Computed values

Task: estimate the PBEsol+DMFT result for LaCo2Ge2 (I4/mmm).
Answer: largest lasting moment of a d shell in the paramagnet 0.293 μB, largest instantaneous moment of a d shell 1.441 μB and mass enhancement of the quasiparticles 1.412

Task: estimate the PBEsol+DMFT result for MnFePd (I4mm) (remark: not the ground state).
Answer: largest lasting moment of a d shell in the paramagnet 3.593 μB and largest instantaneous moment of a d shell 3.744 μB

Task: estimate the PBEsol+DMFT result for Mn2FeSn3 (Cmmm).
Answer: largest lasting moment of a d shell in the paramagnet 2.433 μB and largest instantaneous moment of a d shell 2.876 μB

Q: What does PBEsol+DMFT give for Ti6PtAg (Pm-3)?
A: The largest lasting moment of a d shell in the paramagnet is 0.225 μB, the largest instantaneous moment of a d shell is 1.661 μB and the mass enhancement of the quasiparticles is 1.232.

Task: estimate the PBEsol+DMFT result for Pd7Sn (Fm-3m).
Answer: largest lasting moment of a d shell in the paramagnet 0.074 μB, largest instantaneous moment of a d shell 0.713 μB and mass enhancement of the quasiparticles 1.134

Q: What does PBEsol+DMFT give for CsCo2P2 (I4/mmm) (+1.6% uniaxial strain along [001])?
A: The largest lasting moment of a d shell in the paramagnet is 0.114 μB, the largest instantaneous moment of a d shell is 1.397 μB and the mass enhancement of the quasiparticles is 1.232.

Task: estimate the PBEsol+DMFT result for Na3NbS2Se2 (Fmm2).
Answer: largest lasting moment of a d shell in the paramagnet 0.000 μB and largest instantaneous moment of a d shell 1.652 μB

Q: What does PBEsol+DMFT give for Be2Nb (P6/mmm)?
A: The largest lasting moment of a d shell in the paramagnet is 0.127 μB, the largest instantaneous moment of a d shell is 1.768 μB and the mass enhancement of the quasiparticles is 1.106.

Task: estimate the PBEsol+DMFT result for Be2GeTiP4 (I-4) (lattice parameters set to Be2GeSiP4 values).
Answer: largest lasting moment of a d shell in the paramagnet 0.023 μB and largest instantaneous moment of a d shell 1.468 μB

Task: estimate the PBEsol+DMFT result for HfCo4Pt (F-43m).
Answer: largest lasting moment of a d shell in the paramagnet 0.727 μB, largest instantaneous moment of a d shell 1.573 μB and mass enhancement of the quasiparticles 2.075

Q: What does PBEsol+DMFT give for PdMn3B2 (Fmm2)?
A: The largest lasting moment of a d shell in the paramagnet is 2.827 μB and the largest instantaneous moment of a d shell is 3.190 μB.

Q: What does PBEsol+DMFT give for 3R-MoTe2?
A: The largest lasting moment of a d shell in the paramagnet is 0.000 μB and the largest instantaneous moment of a d shell is 1.785 μB.

Q: What does PBEsol+DMFT give for Y2CoRu3P4 (C222) ((001) in-plane biaxial strain of -1%)?
A: The largest lasting moment of a d shell in the paramagnet is 0.332 μB, the largest instantaneous moment of a d shell is 1.438 μB and the mass enhancement of the quasiparticles is 1.315.

Q: What does PBEsol+DMFT give for Ba2ZrTiN4 (P4mm)?
A: The largest lasting moment of a d shell in the paramagnet is 0.033 μB and the largest instantaneous moment of a d shell is 1.372 μB.

Q: What does PBEsol+DMFT give for LiSr2CuO4 (P4/mmm) (on the lattice of LiSr2AgO4)?
A: The largest lasting moment of a d shell in the paramagnet is 0.025 μB and the largest instantaneous moment of a d shell is 0.805 μB.

Task: estimate the PBEsol+DMFT result for Fe2Pd4CuPt (Cmmm) (at p = 4 GPa).
Answer: largest lasting moment of a d shell in the paramagnet 2.972 μB and largest instantaneous moment of a d shell 3.079 μB

Q: What does PBEsol+DMFT give for Ni3PdIn8 (Pm-3m)?
A: The largest lasting moment of a d shell in the paramagnet is 0.051 μB, the largest instantaneous moment of a d shell is 0.947 μB and the mass enhancement of the quasiparticles is 1.109.

Task: estimate the PBEsol+DMFT result for TaVTi4Ga2 (I4/mmm) ((001) in-plane biaxial strain of +2%).
Answer: largest lasting moment of a d shell in the paramagnet 1.437 μB, largest instantaneous moment of a d shell 2.276 μB and mass enhancement of the quasiparticles 1.771

Q: What does PBEsol+DMFT give for TaIrPtNi (Pmmm)?
A: The largest lasting moment of a d shell in the paramagnet is 0.034 μB, the largest instantaneous moment of a d shell is 1.032 μB and the mass enhancement of the quasiparticles is 1.109.

Task: estimate the PBEsol+DMFT result for hexagonal Mn3Ge (P63/mmc) (+1.2% biaxial strain in the (11-20) plane).
Answer: largest lasting moment of a d shell in the paramagnet 3.207 μB and largest instantaneous moment of a d shell 3.451 μB

Q: What does PBEsol+DMFT give for LaZrCo2Ge2 (P-3m1)?
A: The largest lasting moment of a d shell in the paramagnet is 0.214 μB, the largest instantaneous moment of a d shell is 1.447 μB and the mass enhancement of the quasiparticles is 1.300.

Task: estimate the PBEsol+DMFT result for CuAl2-type Zr2Ni.
Answer: largest lasting moment of a d shell in the paramagnet 0.032 μB, largest instantaneous moment of a d shell 1.038 μB and mass enhancement of the quasiparticles 1.048

Task: estimate the PBEsol+DMFT result for Mn6SSe2Te3 (Pm) (lattice parameters set to Mg6SSe2Te3 values).
Answer: largest lasting moment of a d shell in the paramagnet 4.832 μB and largest instantaneous moment of a d shell 4.849 μB

Task: estimate the PBEsol+DMFT result for Ba2HfPdO6 (Fm-3m).
Answer: largest lasting moment of a d shell in the paramagnet 0.019 μB and largest instantaneous moment of a d shell 1.102 μB

Task: estimate the PBEsol+DMFT result for Rh2PdZn3 (P4/mmm).
Answer: largest lasting moment of a d shell in the paramagnet 0.069 μB, largest instantaneous moment of a d shell 1.042 μB and mass enhancement of the quasiparticles 1.128

Q: What does PBEsol+DMFT give for Ba2CuO2F2 (I4/mmm) (+5.4% shear deformation between [110] and [001])?
A: The largest lasting moment of a d shell in the paramagnet is 0.779 μB and the largest instantaneous moment of a d shell is 0.909 μB.

Q: What does PBEsol+DMFT give for NbZr3 (Pmm2)?
A: The largest lasting moment of a d shell in the paramagnet is 0.154 μB, the largest instantaneous moment of a d shell is 1.788 μB and the mass enhancement of the quasiparticles is 1.046.

Q: What does PBEsol+DMFT give for MnCo2Ge (Fm-3m) (-0.8% uniaxial strain along [111])?
A: The largest lasting moment of a d shell in the paramagnet is 3.392 μB and the largest instantaneous moment of a d shell is 3.574 μB.

Task: estimate the PBEsol+DMFT result for Cu3Au-type Ni3Mn.
Answer: largest lasting moment of a d shell in the paramagnet 3.444 μB and largest instantaneous moment of a d shell 3.623 μB

Q: What does PBEsol+DMFT give for PdCo8 (I4/mmm)?
A: The largest lasting moment of a d shell in the paramagnet is 0.996 μB, the largest instantaneous moment of a d shell is 1.690 μB and the mass enhancement of the quasiparticles is 2.689.

Task: estimate the PBEsol+DMFT result for ZrV2S4Se2 (P-3m1).
Answer: largest lasting moment of a d shell in the paramagnet 0.898 μB, largest instantaneous moment of a d shell 1.960 μB and mass enhancement of the quasiparticles 1.847

Task: estimate the PBEsol+DMFT result for NbCoGa2 (P4/mmm) (ε = -3% along [100], all other strain components zero).
Answer: largest lasting moment of a d shell in the paramagnet 0.293 μB, largest instantaneous moment of a d shell 1.706 μB and mass enhancement of the quasiparticles 1.488